monoclinic AcLaTl₂Se₂S₂ (P2/m, #10) by r2SCAN meta-GGA => lattice constant a 7.667 Å, lattice constant b 4.426 Å, lattice constant c 7.994 Å, density 6.455 g/cm³, mean distance to the nearest neighbour 3.054 Å, β of the conventional cell 109.0 °
rhombohedral InS (R3m, #160), ε_biax = -3.6% in the (0001) plane, all other strains zero by r2SCAN+D3(BJ) => mean distance to the nearest neighbour 2.485 Å, shortest distance from S to its first shell of neighbours 2.485 Å, longest distance from S to its first shell of neighbours 2.486 Å